First-principles data

compound	symmetry	method	near-Fermi-level density of states (DOS, window half-width ≈ 0.4 eV) [states/eV per atom]
Ti$_{3}$ZrNb$_{2}$N$_{6}$	P3m1	DFT (r2SCAN)	0.410